Calculated properties

layer-doped Pca21 HfO₂ (La cation fraction 12.5%, adjacent cation planes parallel to the ab plane filled in succession, charge compensated by vacancies on 3.12% of the O sublattice), zero stress, Hf₂₈La₄O₆₂ supercell, single domain, axis 1 ∥ long axis, axis 3 ∥ P (fluorite reference) by r²SCAN+rVV10 (remark: not checked against measurements; the polar phase is strongly distorted) -> piezoelectric stress coefficient e33 -0.97 C m⁻², piezoelectric stress coefficient e31 -0.52 C m⁻², piezoelectric stress coefficient e32 -0.83 C m⁻², piezoelectric stress coefficient e15 -0.02 C m⁻², piezoelectric stress coefficient e24 0.44 C m⁻²
wurtzite ZnO co-doped with Li (16.7% of cation sites) and Ga (16.7% of cation sites), cell and ions relaxed to zero stress, one Zn₃₂Li₈Ga₈O₄₈ SQS cell, single ferroelectric domain by DFT-HSE06 (remark: not checked against measurements) -> piezoelectric stress coefficient e33 1.11 C m⁻², piezoelectric stress coefficient e31 -0.47 C m⁻², piezoelectric stress coefficient e15 -0.41 C m⁻², e31,f piezoelectric coefficient of a substrate-clamped film -0.97 C m⁻²